DFT results

Crystal & Symmetry & Case & Functional & Lowest zone-center optical phonon frequency (negative if imaginary) [1/cm] \\
\hline
H2MnO2 & - & sheet, -1% biaxial strain in its plane & MACE-MPA-0 (machine-learned potential) & 227.9 \\
InGaAsBi & Pmm2 & - & PET-OMAD-S (machine-learned potential) & 37.96 \\
trigonal Ga$_8$SSe$_7$ & P3m1 & - & PET-MAD-S 1.6+D3(BJ) (machine-learned potential) & 13.15 \\
tetragonal O$_6$PbRu$_2$Sr & I-42m & - & MACE-MPA-0 (machine-learned potential) & -86.46 \\
CuAu-I ordered GaInAs2 & P-4m2 & at 1.5 GPa & PBEsol & 53.76 \\
BeCd3Se2Te2 & P3m1 & - & SevenNet-0 (machine-learned potential) & 21.82 \\
monoclinic Co$_3$PtSi$_4$ & Pm & - & GFN1-xTB (tight binding) & 94.85 \\
tetragonal vanadium disilicide & I4/mmm & - & optB88-vdW & 276.1 \\
monoclinic HfPdTe$_4$ & P2/m & - & rVV10 & -51.77 \\
rhombohedral magnesium tin nitride & R3m & +1% biaxial strain in the (11-20) plane & PET-MAD-S 1.6 (machine-learned potential) & 135.3 \\
Pd2Au3In2Si3 & P2/m & - & PET-OMat-S (machine-learned potential) & -40.79 \\
orthorhombic Ag$_2$SiSn & Pmn2$_1$ & - & PET-MAD-S 1.6 (machine-learned potential) & 45.91 \\